Simulation summary

1. orthorhombic IrSi in Pnma, MnP structure with b < a < c, sheared on the (101) plane in the [010] direction, remaining stresses relaxed to zero: r2SCAN meta-GGA Ir-Si bond length (most elongated bond of this type) under a shear strain of 0% 2.554 Å, Ir-Si bond length (most elongated bond of this type) under a shear strain of 1.4% 2.575 Å, Ir-Si bond length (most elongated bond of this type) under a shear strain of 3.5% 2.613 Å, Ir-Si bond length (most elongated bond of this type) under a shear strain of 7% 2.698 Å, Ir-Si bond length (most elongated bond of this type) under a shear strain of 10.5% 2.829 Å, Ir-Si bond length (most elongated bond of this type) under a shear strain of 14% 2.991 Å